* Ga₂N₂NbZr₃ in P3m1: BEEF-vdW density of states within about 0.2 eV of the Fermi level 0.486 states/eV per atom
* GeIn₂MgN₄ in Pm: HSE06 hybrid DFT calculated smallest direct gap 1.413 eV
* zirconium disulfide in R3̄m: rVV10 (remark: doubtful) lattice thermal conductivity along the c axis at 300 K 2.407 W/(m K); vs expt.: ZrS2 (P-3m1): thermal conductivity = 2.22 W/(m K)
* CsMnO₄Rb₂ in I4̄: HISS volume 23.1 Å³ per atom
* C₂GePb₅ in Pmm2: HSE06 hybrid DFT formation energy 0.96 eV per atom
* In₆Ir in P4/mmm: DFT (PBEsol) bulk modulus 64 GPa
* Be₂GeP₄Si in I4̄: DFT (PBEsol) volume 16.9 Å³ per atom
* NaLi3B2F10 in C2/m: DFT (PBEsol) volume 11.0 Å³ per atom